Simulation summary

F2 on Ge(100)-(2×1) bearing an OH–H pair on every dimer in the same-side (non-alternating) arrangement along the row, coverage 0.78 per nm², reacted: split into 2 × F (on Ge), 1 F-F bond opened
functional: r2SCAN+rVV10
shortest bond length between an F atom of the adsorbate and an Ge atom of the surface: 1.75 angstrom